{"formula": "hexagonal octalithium stannate", "sg": "P6₃cm", "xc": "DFT (PBEsol)", "formation energy [eV/atom]": -1.88}
{"formula": "orthorhombic Gd₃Ni₄Si₄", "sg": "Immm", "xc": "PBE+U", "formation energy [eV/atom]": -0.71}
{"formula": "hexagonal NaNbO₂", "sg": "P6̄m2", "xc": "SevenNet-0 (machine-learned potential)", "formation energy [eV/atom]": -1.68}
{"formula": "NiAs-type zirconium monotelluride", "xc": "r2SCAN meta-GGA", "formation energy [eV/atom]": -0.96}
{"formula": "ScAl3O6", "sg": "R3", "xc": "DFT (PBE)", "remark": "doubtful: it includes the strain energy of another functional's geometry", "formation energy [eV/atom]": -2.99}
{"formula": "tetragonal LaFeSc₂O₆", "sg": "I4̄2m", "xc": "DFT (PBE)", "remark": "not the ground state; doubtful: it includes the strain energy of another functional's geometry", "formation energy [eV/atom]": -2.66}
{"formula": "orthorhombic TaWMo₂S₈", "sg": "Imm2", "xc": "r2SCAN+D3(BJ)", "formation energy [eV/atom]": -1.10}
{"formula": "cubic LiCo₃C", "sg": "Pm3̄m", "case": "ferromagnetic", "xc": "DFT (PBEsol)", "formation energy [eV/atom]": 0.03}
{"formula": "monoclinic Pt₂Pd₂GeSi₃", "sg": "Pm", "xc": "PET-OMat-S (machine-learned potential)", "formation energy [eV/atom]": -0.56}
{"formula": "monoclinic Zr₂TiMoTe₈", "sg": "P2/m", "xc": "PET-OMat-S (machine-learned potential)", "remark": "doubtful: it includes the strain energy of another functional's geometry", "formation energy [eV/atom]": -0.61}
{"formula": "rhombohedral LaTi₂BiO₆", "sg": "R32", "xc": "revTPSS", "remark": "doubtful: it includes the strain energy of another functional's geometry", "formation energy [eV/atom]": -2.67}
{"formula": "Al5PAs4", "sg": "R3m", "xc": "DFT-LDA", "remark": "doubtful: it includes the strain energy of another functional's geometry", "formation energy [eV/atom]": -0.52}
{"formula": "Ti2CdSi", "sg": "I4/mmm", "xc": "r2SCAN meta-GGA", "formation energy [eV/atom]": -0.26}
{"formula": "tetragonal In₅As₂Sb₃", "sg": "I4̄m2", "xc": "DFT-LDA", "formation energy [eV/atom]": -0.13}
{"formula": "Ru2CoNiSi8", "sg": "P2/m", "xc": "LAK", "remark": "doubtful: it includes the strain energy of another functional's geometry", "formation energy [eV/atom]": -0.18}
{"formula": "rutile-type zirconia", "sg": "P4₂/mnm", "xc": "TPSS", "remark": "doubtful: it includes the strain energy of another functional's geometry", "formation energy [eV/atom]": -3.45, "expt.": "ZrO2 (phase not stated): formation enthalpy = -1097 kJ/mol, or -3.79 eV/atom (298 K)"}
{"formula": "tetragonal Hg₃SSe₂", "sg": "I4̄m2", "xc": "DFT (PBEsol)", "formation energy [eV/atom]": -0.19}
{"formula": "rhombohedral MoCu", "sg": "R3̄m", "xc": "r2SCAN meta-GGA", "formation energy [eV/atom]": 0.38}
{"formula": "NaOH", "sg": "Pbcm", "xc": "SevenNet-l3i5+D3(BJ) (machine-learned potential)", "formation energy [eV/atom]": -1.40, "expt.": "NaOH (Cmcm): formation enthalpy = -425.61 kJ/mol (298.15 K)"}
{"formula": "trigonal BaSrCaMgSi₂O₈", "sg": "P3m1", "xc": "RPBE", "remark": "doubtful: it includes the strain energy of another functional's geometry", "formation energy [eV/atom]": -2.73}
{"formula": "Cu2InGaO4", "sg": "P-3m1", "xc": "DFT (PBE)", "formation energy [eV/atom]": -1.19}
{"formula": "orthorhombic Ta₂Nb₂VC₅", "sg": "Imm2", "xc": "DFT (PBE)", "formation energy [eV/atom]": -0.58}
{"formula": "hexagonal Mn₃Ge", "sg": "P6₃/mmc", "xc": "DFT-LDA", "remark": "doubtful: it includes the strain energy of another functional's geometry", "formation energy [eV/atom]": 0.03}
{"formula": "orthorhombic Eu₂Ag₈As", "sg": "Amm2", "xc": "PBE+U", "formation energy [eV/atom]": -0.24}